Relaxed structures from a DFT study of Co(PF3) adsorbed on Co/Si-terminated CoSi2(110)

They can include metastable forms and reference structures, such as a clean host or a free molecule. Learned potentials proposed many of the starting structures, and made any amorphous part.

A slab (Co31F3PSi60), relaxed in rev-vdW-DF2 with the first 54 atoms held:
95
Lattice="11.3475 0 0 -3.7825 10.6985 0 0 0 25" pbc="T T F"
Co 0 0 6
Si 6.935 0.446 6
Si 9.456 1.337 6
Co 5.043 1.783 6
Si 0.63 2.229 6
Si 3.152 3.12 6
Co -1.261 3.566 6
Si 5.674 4.012 6
Si 8.195 4.904 6
Co 3.783 5.349 6
Si -0.63 5.795 6
Si 1.891 6.687 6
Co -2.522 7.132 6
Si 4.413 7.578 6
Si 6.935 8.47 6
Co 2.522 8.915 6
Si -1.891 9.361 6
Si 0.63 10.253 6
Si 1.261 0.446 7.891
Co 8.195 0.892 7.891
Si 3.783 1.337 7.891
Si 6.304 2.229 7.891
Co 1.891 2.675 7.891
Si 8.826 3.12 7.891
Si 0 4.012 7.891
Co 6.935 4.458 7.891
Si 2.522 4.904 7.891
Si 5.043 5.795 7.891
Co 0.63 6.241 7.891
Si 7.565 6.687 7.891
Si -1.261 7.578 7.891
Co 5.674 8.024 7.891
Si 1.261 8.47 7.891
Si 3.782 9.361 7.891
Co -0.63 9.807 7.891
Si 6.304 10.253 7.891
Co 0 0 9.783
Si 6.935 0.446 9.783
Si 9.456 1.337 9.783
Co 5.043 1.783 9.783
Si 0.63 2.229 9.783
Si 3.152 3.12 9.783
Co -1.261 3.566 9.783
Si 5.674 4.012 9.783
Si 8.195 4.904 9.783
Co 3.783 5.349 9.783
Si -0.63 5.795 9.783
Si 1.891 6.687 9.783
Co -2.522 7.132 9.783
Si 4.413 7.578 9.783
Si 6.935 8.47 9.783
Co 2.522 8.915 9.783
Si -1.891 9.361 9.783
Si 0.63 10.253 9.783
Si 6.243 2.213 11.626
Co 1.891 2.675 11.612
Si 8.885 3.137 11.623
Co 0.622 6.237 11.605
Co -0.622 9.81 11.604
Si 1.26 0.441 11.699
Co 8.17 0.949 11.749
Si 3.773 1.338 11.695
Si 0.006 4.013 11.697
Si 2.524 4.908 11.699
Si 5.035 5.787 11.697
Si 7.577 6.686 11.695
Si -1.262 7.584 11.7
Co 5.673 8.026 11.677
Si 1.265 8.463 11.703
Si 3.768 9.364 11.697
Si 6.312 10.261 11.694
Co 6.957 4.399 11.751
Si 6.842 0.361 13.536
Si 9.58 1.33 13.526
Co 5.051 1.788 13.532
Co 10.074 3.556 13.537
Si 5.55 4.021 13.535
Si 8.298 4.986 13.522
Si 4.371 7.564 13.516
Si 6.979 8.483 13.515
Si 0.7 2.257 13.564
Si 3.081 3.095 13.566
Co 3.748 5.362 13.581
Si -0.564 5.813 13.568
Si 1.805 6.654 13.56
Co -2.501 7.165 13.575
Co 2.505 8.883 13.582
Si -1.804 9.394 13.562
Si 0.565 10.233 13.564
Co -3.75 10.687 13.578
Co 7.559 2.667 13.77
P 7.504 2.686 15.834
F 6.244 2.089 16.577
F 7.568 4.059 16.612
F 8.613 1.929 16.664

A slab (Co31F3PSi60), relaxed in rev-vdW-DF2 with the first 54 atoms held:
95
Lattice="11.3475 0 0 -3.7825 10.6985 0 0 0 25" pbc="T T F"
Co 0 0 6
Si 6.935 0.446 6
Si 9.456 1.337 6
Co 5.043 1.783 6
Si 0.63 2.229 6
Si 3.152 3.12 6
Co -1.261 3.566 6
Si 5.674 4.012 6
Si 8.195 4.904 6
Co 3.783 5.349 6
Si -0.63 5.795 6
Si 1.891 6.687 6
Co -2.522 7.132 6
Si 4.413 7.578 6
Si 6.935 8.47 6
Co 2.522 8.915 6
Si -1.891 9.361 6
Si 0.63 10.253 6
Si 1.261 0.446 7.891
Co 8.195 0.892 7.891
Si 3.783 1.337 7.891
Si 6.304 2.229 7.891
Co 1.891 2.675 7.891
Si 8.826 3.12 7.891
Si 0 4.012 7.891
Co 6.935 4.458 7.891
Si 2.522 4.904 7.891
Si 5.043 5.795 7.891
Co 0.63 6.241 7.891
Si 7.565 6.687 7.891
Si -1.261 7.578 7.891
Co 5.674 8.024 7.891
Si 1.261 8.47 7.891
Si 3.782 9.361 7.891
Co -0.63 9.807 7.891
Si 6.304 10.253 7.891
Co 0 0 9.783
Si 6.935 0.446 9.783
Si 9.456 1.337 9.783
Co 5.043 1.783 9.783
Si 0.63 2.229 9.783
Si 3.152 3.12 9.783
Co -1.261 3.566 9.783
Si 5.674 4.012 9.783
Si 8.195 4.904 9.783
Co 3.783 5.349 9.783
Si -0.63 5.795 9.783
Si 1.891 6.687 9.783
Co -2.522 7.132 9.783
Si 4.413 7.578 9.783
Si 6.935 8.47 9.783
Co 2.522 8.915 9.783
Si -1.891 9.361 9.783
Si 0.63 10.253 9.783
Si 1.2 0.429 11.626
Co 8.195 0.893 11.612
Si 3.842 1.353 11.623
Co 6.926 4.453 11.606
Co 5.682 8.028 11.605
Si 6.31 2.229 11.697
Co 1.914 2.616 11.749
Si 8.828 3.126 11.699
Si -0.008 4.003 11.697
Si 2.534 4.902 11.695
Si 5.041 5.802 11.7
Co 0.63 6.24 11.678
Si 7.568 6.68 11.702
Si -1.275 7.58 11.697
Si 1.269 8.477 11.695
Si 3.782 9.358 11.697
Si 6.295 10.253 11.694
Co -0.656 9.865 11.751
Co 0.006 0.007 13.532
Co 5.03 1.775 13.537
Si 0.51 2.24 13.538
Si 3.252 3.203 13.524
Si -0.675 5.782 13.516
Si 1.936 6.702 13.515
Si -1.987 9.277 13.535
Si 0.756 10.248 13.525
Si 7.004 0.475 13.565
Si 9.385 1.312 13.564
Co 10.053 3.578 13.583
Si 5.74 4.03 13.566
Si 8.109 4.871 13.561
Co 3.803 5.381 13.577
Co 8.806 7.1 13.581
Si 4.5 7.61 13.561
Si 6.869 8.45 13.565
Co 2.557 8.906 13.577
Co 2.514 0.89 13.772
P 2.476 0.867 15.835
F 1.14 0.466 16.576
F 2.773 2.188 16.647
F -0.335 10.612 16.634

A slab (Co31F3PSi60), relaxed in rev-vdW-DF2 with the first 54 atoms held:
95
Lattice="11.3475 0 0 -3.7825 10.6985 0 0 0 25" pbc="T T F"
Co 0 0 6
Si 6.935 0.446 6
Si 9.456 1.337 6
Co 5.043 1.783 6
Si 0.63 2.229 6
Si 3.152 3.12 6
Co -1.261 3.566 6
Si 5.674 4.012 6
Si 8.195 4.904 6
Co 3.783 5.349 6
Si -0.63 5.795 6
Si 1.891 6.687 6
Co -2.522 7.132 6
Si 4.413 7.578 6
Si 6.935 8.47 6
Co 2.522 8.915 6
Si -1.891 9.361 6
Si 0.63 10.253 6
Si 1.261 0.446 7.891
Co 8.195 0.892 7.891
Si 3.783 1.337 7.891
Si 6.304 2.229 7.891
Co 1.891 2.675 7.891
Si 8.826 3.12 7.891
Si 0 4.012 7.891
Co 6.935 4.458 7.891
Si 2.522 4.904 7.891
Si 5.043 5.795 7.891
Co 0.63 6.241 7.891
Si 7.565 6.687 7.891
Si -1.261 7.578 7.891
Co 5.674 8.024 7.891
Si 1.261 8.47 7.891
Si 3.782 9.361 7.891
Co -0.63 9.807 7.891
Si 6.304 10.253 7.891
Co 0 0 9.783
Si 6.935 0.446 9.783
Si 9.456 1.337 9.783
Co 5.043 1.783 9.783
Si 0.63 2.229 9.783
Si 3.152 3.12 9.783
Co -1.261 3.566 9.783
Si 5.674 4.012 9.783
Si 8.195 4.904 9.783
Co 3.783 5.349 9.783
Si -0.63 5.795 9.783
Si 1.891 6.687 9.783
Co -2.522 7.132 9.783
Si 4.413 7.578 9.783
Si 6.935 8.47 9.783
Co 2.522 8.915 9.783
Si -1.891 9.361 9.783
Si 0.63 10.253 9.783
Si 1.2 0.429 11.626
Co 8.195 0.894 11.612
Si 3.842 1.353 11.623
Co 6.926 4.454 11.606
Co 5.682 8.028 11.605
Si 6.31 2.23 11.697
Co 1.915 2.615 11.747
Si 8.828 3.127 11.699
Si -0.008 4.002 11.697
Si 2.535 4.901 11.696
Si 5.04 5.802 11.701
Co 0.63 6.239 11.678
Si 7.568 6.68 11.701
Si -1.275 7.579 11.697
Si 1.269 8.476 11.694
Si 3.782 9.358 11.697
Si 6.295 10.253 11.695
Co -0.655 9.863 11.753
Co 0.006 0.009 13.534
Co 5.03 1.776 13.537
Si 0.513 2.242 13.539
Si 3.246 3.203 13.529
Si -0.675 5.782 13.516
Si 1.936 6.702 13.515
Si -1.993 9.278 13.53
Si 0.759 10.25 13.522
Si 7.005 0.475 13.566
Si 9.386 1.313 13.564
Co 10.054 3.578 13.582
Si 5.739 4.03 13.566
Si 8.109 4.87 13.562
Co 3.802 5.38 13.578
Co 8.805 7.1 13.58
Si 4.499 7.609 13.561
Si 6.868 8.451 13.565
Co 2.557 8.907 13.577
Co 2.515 0.894 13.772
P 2.505 0.834 15.835
F 1.128 0.722 16.601
F -0.53 10.365 16.593
F 3.108 2.034 16.664
